Simulation summary

Task: estimate the r2SCAN+rVV10 result for trifluoroacetylacetone (enol) adsorbed on bare Rh(111) (coverage 1.01 per nm², intact).
Answer: length of the shortest adsorbate-to-surface O-Rh bond 2.05 angstrom and length of the shortest adsorbate-to-surface C-Rh bond 2.13 angstrom